Calculated properties

low-density amorphous structure of InGaZnO<sub>4</sub> at 5.24 grams per cubic centimetre, In atom (bonded to 5 O; to 6 O without the defect; 3.55 Å from the defect) at an O vacancy holding two H (charge 0; as two H on metals; the missing O was bonded to 2 Ga and 1 Zn; nearest metals Ga at 1.7 Å, Ga at 1.9 Å, Zn at 3.4 Å, In at 3.9 Å and Ga at 4.1 Å) / LAK on r2SCAN geometries (remark: such values missed their lab check, which had only other elements; a learned potential made the glass; the sign means little, as η is near 1) / ¹¹⁵In quadrupole coupling C_Q (eQV_zz/h): -204 MHz